First-principles data

Formula & Space group & Functional & Optical absorption per unit volume of a small spherical particle in water between 400 and 700 nm [μm²/μm³] & Optical absorption per unit volume of a small spherical particle in water between 700 and 1350 nm [μm²/μm³] \\
\hline
trigonal Ag2 Ca3 Sb4 Zn2 & P$\bar{3}$m1 & r2SCAN+rVV10 & 6.9 & 0.50 \\
orthorhombic Ag1 Pt1 Y2 & Pmc2$_1$ & r2SCAN & 24 & 6.4 \\
tetragonal Au1 Co2 Nb2 & P4/mbm & r2SCAN & 8.1 & 3.9 \\
hexagonal Sc5 Sn3 Zn1 & P6$_3$/mcm & r2SCAN & 18 & 5.7 \\
rhombohedral Ba1 Ni1 Si2 & R$\bar{3}$m & r2SCAN & 15 & 11 \\
monoclinic Ag8 Au1 Pd2 & C2/m & r2SCAN & 31 & 3.4 \\
monoclinic La3 Pd4 Zn4 & C2/m & r2SCAN & 24 & 4.9 \\
cubic Bi1 Mg1 Zn4 & F$\bar{4}$3m & r2SCAN & 5.1 & 1.2 \\